Simulation summary

transition-state theory on r2SCAN+rVV10 (no better than guessing on published processes) gives the initial uptake of dimethylbis(methylcyclopentadienyl)hafnium with no inhibitor on bare Ru(0001) vs. a-HfO2 (6.7 OH/nm²) (at 10 Pa precursor) (remark: this method missed its lab check on sticking probabilities; first steps on ideal surfaces, not a film's selectivity; one patch of a glass that a learned potential made; this approach missed its lab check on selectivity; uptake on HfO2 is rough; uptake on Ru(0001) may be too high) a log10 of the uptake rate ratio of Ru(0001) to HfO2 at 250 °C of 2.5 and a log10 of the uptake rate ratio of Ru(0001) to HfO2 at 350 °C of 3.3.